DFT results

With RPBE//rev-vdW-DF2, we obtain for the bond-breaking step HCOOH* → HCOO* + hydrogen adatom on rhodium (111) with a preadsorbed CO density of 9.9 nm⁻² (1.01 nm² cell) (remark: the barrier may be too high, as the path starts above the reactants' lowest state; the clean surface's value is doubtful) an energy of the transition state less that on the clean surface, both relative to the gas of 1.04 eV.
With RPBE//rev-vdW-DF2, we obtain for the reaction Mo(C6H6)2* → Mo(cyclo[CCHCHCHCHCH])(C6H6)* + H* on Mo(110) precovered with 11.4 O per nm² (1.75 nm² cell) (remark: the layer has a lower arrangement that the search missed; the barrier may be too high, as the path starts above the reactants' lowest state; the layer rearranges into a higher form than its reference, and a lower one may exist; it binds differently on the clean surface; the clean surface's cell may differ in width) an energy of the transition state less that on the clean surface, both relative to the gas of 0.71 eV.
With RPBE//rev-vdW-DF2, we obtain for the reaction HCl* → Cl* + H* on Al-terminated θ-CuAl2(001) precovered with 9.6 Cl per nm² (1.46 nm² cell) (remark: the layer has a lower arrangement that the search missed; the surface itself rearranges; may include a further rebuilding of the surface; the clean surface's value is doubtful) an energy of the transition state less that on the clean surface, both relative to the gas of 0.86 eV.
With rev-vdW-DF2, we obtain for the reaction Ru(PhEt)(chd)* → Ru(cyclo[CH2CHCHCHCHCH])(PhEt)* + H* on Ru(0001) precovered with 7.5 NH per nm² (1.59 nm² cell, PhEt: ethylbenzene, chd: 1,3-cyclohexadiene) (remark: this method missed its lab check on clean surfaces' barriers; it binds differently on the clean surface) an energy of the transition state less that on the clean surface, both relative to the gas of 0.60 eV.
Calculations on the reaction SiH2Cl2* → SiH2Cl* + Cl* on Si-terminated CoSi2(111) precovered with 6.3 CH2CHCH2 per nm² (1.12 nm² cell) with RPBE//rev-vdW-DF2 (remark: the layer rearranges into a higher form than its reference, and a lower one may exist; the search may have missed a lower arrangement of the layer; the clean surface was searched harder than the layer; only an estimate, as no saddle converged; it binds differently on the clean surface) yield an energy of the transition state less that on the clean surface, both relative to the gas of 7.57 eV.
With rev-vdW-DF2, we obtain for SiH4* dissociation into SiH3* and H* on the Si-terminated (112) surface of tetragonal MoSi2 with 12.1 preadsorbed O atoms per nm² (1.24 nm² cell) (remark: this method missed its lab check on clean surfaces' barriers; the layer has a lower arrangement that the search missed; the barrier may be too high, as the path starts above the reactants' lowest state; the surface itself rearranges; the layer rearranges into a higher form than its reference, and a lower one may exist; may include a further rebuilding of the surface; it binds differently on the clean surface) an energy of the transition state less that on the clean surface, both relative to the gas of 0.64 eV.
With r²SCAN+rVV10//rev-vdW-DF2, we obtain for the surface reaction NH3(ads) → NH2(ads) + H(ads) on Ir(111) precovered with 1.9 ethylcyclopentadienyl groups per nm² (1.61 nm² cell) (remark: the same calculation in rev-vdW-DF2 missed its lab check on clean surfaces' barriers; the clean surface's cell may differ in width) an energy of the transition state less that on the clean surface, both relative to the gas of 0.24 eV.
With rev-vdW-DF2, we obtain for the reaction SiH4* → SiH3* + H* on Ni/Si-terminated NiSi(111) precovered with 1.9 acac per nm² (1.54 nm² cell, acac: acetylacetonate) (remark: this method missed its lab check on clean surfaces' barriers; the clean surface's cell may differ in width; the clean surface's value is doubtful) an energy of the transition state less that on the clean surface, both relative to the gas of -0.01 eV.